Simulation summary

r²SCAN+rVV10 gives a surface Ga atom (bonded to 3 N, and to N of the adsorbate; 0.1 Å below the adsorbate-free surface's top heavy atom) beside reacted NF3 (split into N2 (with N from the slab, on Ga) and 3 × F (on Ga)) on clean GaN(10-10) (surface coverage 1.01 nm⁻²) (remark: other products may be lower) a shortest Ga–N bond of 1.88 Å, a longest Ga–N bond of 1.93 Å and a bond length between surface Ga and adsorbate N of 2.30 Å.